Simulation summary

At the rVV10 level, Y substituting for Te (site 3 of 3) in α-As2Te3 [C2/m] (1 in 18) (remark: doubtful) shows a substitution energy E_sub of -1.65 eV.

At the r2SCAN+D3(BJ)-ATM level, the point defect As_{S} in monoclinic RbAuZnS2 [No. 12] (sublattice concentration 1/12) shows a substitution energy E_sub of 2.33 eV.

At the HSE06 level, the point defect Zr_{Ti} in B19 TiPd (sublattice concentration 1/16) (remark: doubtful: the cells may differ in a second way, such as a distortion that only some of them made, so their differences needn't come from the stated change) shows a substitution energy E_sub of -0.21 eV.

According to PBEsol, the point defect Bi_{Ti} (site 2 of 2) in orthorhombic HfTi2SiO8 [No. 35] (sublattice concentration 1/4) has a substitution energy E_sub of 7.49 eV.

At the TM level, Sn substituting for Sb (site 1 of 2) in In5AlP4Sb2 [P3m1] (1 in 6) (remark: doubtful: it includes the strain energy of another functional's geometry) shows a substitution energy E_sub of 0.38 eV.

At the WC level, molybdenum-site vanadium in monoclinic La2MoO6 [No. 14] (sublattice concentration 1/4) (remark: doubtful: it includes the strain energy of another functional's geometry) shows a substitution energy E_sub of 0.48 eV.

At the rev-vdW-DF2 level, the point defect Br_{Te} (7-fold site) in orthorhombic Sc7Si2Te2 [No. 44] (sublattice concentration 1/6) (remark: doubtful: it includes the strain energy of another functional's geometry) shows a substitution energy E_sub of 0.13 eV.

At the LDA level, the point defect Sb_{Ge} in orthorhombic YGe [No. 62] (sublattice concentration 1/16) (remark: doubtful: it includes the strain energy of another functional's geometry) shows a substitution energy E_sub of 0.16 eV.

According to LDA, the point defect Al_{Fe} (15-fold site) in xifengite (Fe5Si3) (sublattice concentration 1/20) (remark: doubtful: it includes the strain energy of another functional's geometry) has a substitution energy E_sub of -0.21 eV.

According to LDA, the point defect Ta_{Y} in cubic Y3AlO [No. 221] (sublattice concentration 1/24) (remark: doubtful: it includes the strain energy of another functional's geometry) has a substitution energy E_sub of 2.35 eV.

According to MACE-MPA-0+D3(BJ) (machine-learned potential), the point defect Sc_{Y} (site 1 of 3) in B-type yttrium oxide (sublattice concentration 1/18) has a substitution energy E_sub of 0.37 eV.

At the PBEsol level, the point defect Mn_{Sc} in tetragonal Sc2CrPt9 [No. 123] (sublattice concentration 1/4) shows a substitution energy E_sub of 3.01 eV.

According to r2SCAN, Pb substituting for In in InTe [Fm-3m] (1 in 16) has a substitution energy E_sub of -0.01 eV.

According to HSE06, C substituting for N (site 4 of 6) in HfZr4MoN6 [P3m1] (1 in 24) (remark: doubtful: it includes the strain energy of another functional's geometry) has a substitution energy E_sub of 1.89 eV.

According to mBEEF, Te substituting for S (site 2 of 2) in Ag2B2S3Se [C2] (1 in 12) (remark: doubtful: it includes the strain energy of another functional's geometry) has a substitution energy E_sub of 1.17 eV.

According to r2SCAN+rVV10, the point defect Si_{O} (site 1 of 3) in γ-trititanium pentoxide [No. 15] (sublattice concentration 1/20) (remark: doubtful: it includes the strain energy of another functional's geometry) has a substitution energy E_sub of 8.70 eV.

At the r2SCAN level, the point defect Hf_{Zr} (8-fold site) in hexagonal ZrNiCuAl [No. 187] (sublattice concentration 1/8) shows a substitution energy E_sub of 0.05 eV.

At the HSE06 level, the point defect Cl_{S} (site 3 of 4) in monoclinic PbSn3S4 [No. 6] (sublattice concentration 1/16) (remark: doubtful: it includes the strain energy of another functional's geometry) shows a substitution energy E_sub of 0.28 eV.

At the BLYP level, the point defect Sb_{Ta} in rhombohedral Ba2LaTaO6 [No. 148] (sublattice concentration 1/4) (remark: doubtful: it includes the strain energy of another functional's geometry) shows a substitution energy E_sub of 5.70 eV.

According to rSCAN, the point defect Ta_{Ni} (14-fold site) in rhombohedral Ti3Ni4 [No. 148] (sublattice concentration 1/16) (remark: doubtful: it includes the strain energy of another functional's geometry) has a substitution energy E_sub of 1.44 eV.

According to SCAN+rVV10, the point defect C_{N} (next to 3 Ga and 1 In) in rhombohedral InGa3N2As2 [No. 160] (sublattice concentration 1/8) (remark: doubtful: it includes the strain energy of another functional's geometry) has a substitution energy E_sub of 1.03 eV.

According to PBEsol, the point defect Zn_{In} (site 1 of 6) in rhombohedral In6AlP6As [No. 160] (sublattice concentration 1/18) (remark: doubtful: it relaxed to a cell whose proportions differ from the given one's by over 8%) has a substitution energy E_sub of 0.47 eV.

According to optB88-vdW, the point defect Na_{Al} in cubic aluminum nitride [No. 216] (sublattice concentration 1/27) (remark: doubtful: it includes the strain energy of another functional's geometry) has a substitution energy E_sub of 6.96 eV.

At the PBEsol level, the point defect P_{Te} in tetragonal AgCuAl2Te4 [No. 82] (sublattice concentration 1/16) shows a substitution energy E_sub of 0.63 eV.